Calculated properties

compound	case	method	⁷³Ge quadrupolar coupling constant [MHz]	spin density integrated over the atom's Voronoi cell [electrons]
alpha-quartz GeO2	(v_O–v_O) defect complex, charge -1, spin 1/2, about C2 symmetry, nucleus: Ge with 2 O at 1.83 Å, with the most spin	DD-PBE0 on HSE06 geometries	40.5	0.244